DFT results

| crystal | space group | theory | shear modulus G [GPa] | Young's modulus E [GPa] | experiment |
|---|---|---|---|---|---|
| vacancy-ordered double perovskite HfCs2Br6 | Fm-3m | DFT (r2SCAN) | 6 | 16 | - |
| Ni-Cu-Al compound Ni6CuAl | P4/mmm | DFT (r2SCAN) | 89 | 233 | - |
| Chevrel phase Mo6LiSe8 | - | DFT (r2SCAN) | 11 | 31 | - |
| Ba-Pd-Zn compound Ba3PdZn2 | Pnma | DFT (r2SCAN) | 5 | 15 | - |
| hcp Cd | - | DFT (r2SCAN) | 23 | 60 | shear modulus = 25 GPa (hcp, 300 K, approximate), Young's modulus = 55 GPa (close-packed hexagonal) |
| Ca-Mg-Pt compound Ca3Mg7Pt4 | C2/m | DFT (r2SCAN) | 27 | 70 | - |
| cesium thulium zinc telluride (CsTmZnTe3) | Cmcm | r²SCAN+rVV10 | 16 | 39 | - |
| Hg7Cd24RhTe32 | P-43m | r²SCAN+rVV10 | 14 | 37 | - |